Computed values

r²SCAN gives the (100) surface of PrOsPO in P4/nmm (ending in PrOsPO over PrOsPO) an outward relaxation of surface Pr atoms relative to the slab center of -0.10 angstrom, an outward relaxation of surface Os atoms relative to the slab center of -0.17 angstrom, an outward relaxation of surface P atoms relative to the slab center of -0.03 angstrom and an outward relaxation of surface O atoms relative to the slab center of 0.07 angstrom.
r²SCAN predicts that a (111) slab of Pt (Pt termination above Pt) has an outward relaxation of surface Pt atoms relative to the slab center of 0.01 angstrom.
r²SCAN gives a (001) slab of BaAu2P4 in Fddd (half a plane of Ba termination above 2 P) an outward relaxation of surface Ba atoms relative to the slab center of -0.69 angstrom.
r²SCAN gives a (20-1) slab of Na2Cu2ZrS4 in C2/m (Cu termination above Na) an outward relaxation of surface Cu atoms relative to the slab center of -0.39 angstrom.
r²SCAN+rVV10 gives a (01-11) slab of hexagonal Sb2Te in P-3m1 (half a plane of Te termination above Sb) an outward relaxation of surface Te atoms relative to the slab center of -0.10 angstrom.
r²SCAN gives a (001) slab of La2ZnGa10 in I4/mmm (half a plane of Zn termination above 2 Ga) an outward relaxation of surface Zn atoms relative to the slab center of -0.21 angstrom.
r²SCAN predicts that a (001) slab of Na2PdCl4 in P4/ncc (PdCl4 termination above 4 Na) has an outward relaxation of surface Cl atoms relative to the slab center of -0.01 angstrom and an outward relaxation of surface Pd atoms relative to the slab center of -0.05 angstrom.
r²SCAN+rVV10 gives the (10-11) surface of TlSbTe2 in R-3m (ending in half a plane of Tl over Te) an outward relaxation of surface Tl atoms relative to the slab center of -0.17 angstrom.
r²SCAN+rVV10 gives a (100) slab of Tl2Au2P2Se6 in C2/m (Tl termination above Se and 2 Se) an outward relaxation of surface Tl atoms relative to the slab center of -0.47 angstrom.
r²SCAN predicts that the (100) surface of LaRhC2 in P41 (ending in La2C over Rh2C3) has an outward relaxation of surface C atoms relative to the slab center of -0.03 angstrom.
r²SCAN+rVV10 predicts that the (111) surface of Ba2SrSnSe4 in P2/m (ending in Ba2SrSnSe4 over Ba2SrSnSe4) has an outward relaxation of surface Se atoms relative to the slab center of -0.04 angstrom, an outward relaxation of surface Sr atoms relative to the slab center of -0.11 angstrom, an outward relaxation of surface Ba atoms relative to the slab center of 0.05 angstrom and an outward relaxation of surface Sn atoms relative to the slab center of -0.21 angstrom.
r²SCAN gives the (10-12) surface of Zr2Fe3Ge in P63/mmc (ending in Zr over 2 Fe, Zr and Fe) an outward relaxation of surface Zr atoms relative to the slab center of -0.26 angstrom.
r²SCAN gives a (001) slab of TaRu in P4/mmm (half a plane of Ru termination above Ta) an outward relaxation of surface Ru atoms relative to the slab center of -0.29 angstrom.
r²SCAN gives a (210) slab of cubic perovskite CaTiO3 (half a plane of CaO termination above TiO2) an outward relaxation of surface Ca atoms relative to the slab center of -0.21 angstrom and an outward relaxation of surface O atoms relative to the slab center of -0.17 angstrom.
r²SCAN gives a (001) slab of NbPt2Zn in P4/mmm (half a plane of Zn termination above Pt) an outward relaxation of surface Zn atoms relative to the slab center of -0.21 angstrom.
r²SCAN predicts that a (101) slab of FePt4 in I4/m (half a plane of Fe termination above Pt) has an outward relaxation of surface Fe atoms relative to the slab center of -0.34 angstrom.
r²SCAN gives a (100) slab of Ba2Si in Pnma (Ba termination above Ba and 2 Si) (remark: The ionisation energy lies outside the usual range, so it may be wrong) an outward relaxation of surface Ba atoms relative to the slab center of -0.40 angstrom.
r²SCAN+rVV10 gives a (10-1) slab of Ca2Sb2S5 in P2_1/c (Sb2S termination above S) an outward relaxation of surface Sb atoms relative to the slab center of -0.41 angstrom and an outward relaxation of surface S atoms relative to the slab center of -0.10 angstrom.
r²SCAN+U predicts that a (110) slab of trirutile CoTa2O6 (2 O termination above O) has an outward relaxation of surface O atoms relative to the slab center of -0.04 angstrom.
r²SCAN+rVV10 gives a (101) slab of LiBa2N in P4_2/nmc (Li termination above 2 Ba) an outward relaxation of surface Li atoms relative to the slab center of 0.19 angstrom.
r²SCAN+rVV10 gives the (-111) surface of Sn2Se3S in P-1 (ending in Se over S) an outward relaxation of surface Se atoms relative to the slab center of -0.05 angstrom.
r²SCAN+rVV10 predicts that a (010) slab of K2MnP2S6 in P2_1/c (K termination above S) has an outward relaxation of surface K atoms relative to the slab center of -0.41 angstrom.
r²SCAN gives a (20-1) slab of Ge3Se4 in C2/m (Se termination above Ge) an outward relaxation of surface Se atoms relative to the slab center of 0.05 angstrom.
r²SCAN+rVV10 gives the (010) surface of Cs2Au2SnS4 in Fddd (ending in 2 S over Cs2Au2Sn) an outward relaxation of surface S atoms relative to the slab center of -0.09 angstrom.
r²SCAN gives a (10-10) slab of Zr6RuTe2 in P-62m (Zr termination above Te) an outward relaxation of surface Zr atoms relative to the slab center of -0.39 angstrom.
r²SCAN predicts that a (111) slab of CsCl-type ScAu (half a plane of Au termination above Sc) has an outward relaxation of surface Au atoms relative to the slab center of -0.40 angstrom.
r²SCAN predicts that the (100) surface of LiYW2O8 in P2/c (ending in O over half a plane of Li and O) has an outward relaxation of surface O atoms relative to the slab center of -1.28 angstrom.
r²SCAN predicts that a (01-12) slab of TlAgO2 in R-3m (O termination above TlAg) has an outward relaxation of surface O atoms relative to the slab center of -0.04 angstrom.
r²SCAN predicts that the (010) surface of Co6Al5Si in Cmmm (ending in Co2Al2 over Co2AlSi) has an outward relaxation of surface Co atoms relative to the slab center of -0.07 angstrom and an outward relaxation of surface Al atoms relative to the slab center of 0.05 angstrom.
r²SCAN gives a (01-12) slab of quartz-type GaAsO4 (O termination above O) an outward relaxation of surface O atoms relative to the slab center of -0.90 angstrom.
r²SCAN predicts that a (101) slab of Ti4AlBi2 in I4/mcm (Ti termination above Bi) has an outward relaxation of surface Ti atoms relative to the slab center of -0.41 angstrom.
r²SCAN+rVV10 predicts that a (110) slab of Zn3Sb2 in C2/m (Sb termination above Zn) has an outward relaxation of surface Sb atoms relative to the slab center of -0.04 angstrom.